Task: estimate the r2SCAN+rVV10 result for Ge₃Te₂Se (space group P3̄m1, No. 164).
Answer: occupied Te 5p band centre relative to the VBM -3.46 eV, Se 4p orbital occupancy per atom 4.3 and occupied Se 4p band centre relative to the VBM -3.75 eV